| compound | symmetry | case | theory | thermoelectric power at 600 K and a carrier density of 1e+18 cm⁻³ [uV/K] | thermoelectric power at 600 K and a carrier density of 1e+19 cm⁻³ [uV/K] | thermoelectric power at 600 K and a carrier density of 1e+20 cm⁻³ [uV/K] | thermoelectric power at 600 K and a carrier density of 1e+21 cm⁻³ [uV/K] |
|---|---|---|---|---|---|---|---|
| trigonal GaGeO3 | P-31m | p-type conduction | HSE06 with spin–orbit coupling | 690 | 493 | 300 | 138 |